When the K2NiF4-type strontium orthostannate (1 1 0) surface (I4/mmm, No. 139) (outermost layer a half layer of O, subsurface Sr2SnO2, from the bulk band edges) is calculated with r2SCAN, the E_vac − E_VBM is 6.23 eV.
When the dithorium oxide phosphate (2 0 1) surface (Cmce, No. 64) (outermost layer O (out of ThO), subsurface a half layer of O, OP, Th (out of ThO) and O, from the bulk band edges) is calculated with r2SCAN, the E_vac − E_VBM is 7.69 eV.
We ran r2SCAN on the Li2Cu2TeO6 (0 0 1) surface (C2/m, No. 12) (outermost layer a half layer of Li, subsurface 2 O, pattern: 1 of 2 that end so, from the bulk band edges) and found that its E_vac − E_VBM is 4.32 eV.
When the B-type terbium disilicate (0 0 1) surface (outermost layer O, subsurface 2 O, from the bulk band edges) is calculated with HSE06 (remark: 4f levels left out), the E_vac − E_VBM is 7.35 eV.
We ran HSE06 on the ilmenite silver antimonate (0001) surface (outermost layer Ag, subsurface 3 O, from the bulk band edges) and found that its E_vac − E_VBM is 6.35 eV.
We ran HSE06 on the LiAlSi (3 1 1) surface (F-43m, No. 216) (outermost layer a half layer of Li, subsurface Si, from the bulk band edges) and found that its E_vac − E_VBM is 4.34 eV.
When the BaSm2S4 (1 0 0) surface (Pnma, No. 62) (outermost layer Ba, subsurface S, from the bulk band edges) is calculated with r2SCAN+rVV10 (remark: 4f levels left out), the E_vac − E_VBM is 4.55 eV.
When the CsI4 (1 0 2) surface (P21/c, No. 14) (outermost layer I, subsurface CsI, from the bulk band edges) is calculated with HSE06, the E_vac − E_VBM is 6.25 eV.
When the (100) surface of K2Na(NH2)3 (P42/m) (ending in 2 H over 2 H, 2 N, 2 H, NaN (out of NaNH2) and 4 K, from the bulk band edges) is calculated with HSE06, the E_vac − E_VBM is 5.61 eV.
We ran r2SCAN+U on the AgNiF3 (0 0 1) surface (Cmcm, No. 63) (outermost layer a half layer of AgF, subsurface F, from the bulk band edges) and found that its E_vac − E_VBM is 7.01 eV.
We ran HSE06 on the AgNi(CO3)2 (1 1 0) surface (C2/c, No. 15) (outermost layer a half layer of O, subsurface a half layer of O and C, from the bulk band edges) and found that its E_vac − E_VBM is 7.96 eV.
When the La3Au3Bi4 (2 1 1) surface (I-43d, No. 220) (outermost layer Au, subsurface Bi, from the bulk band edges) is calculated with HSE06, the E_vac − E_VBM is 4.71 eV.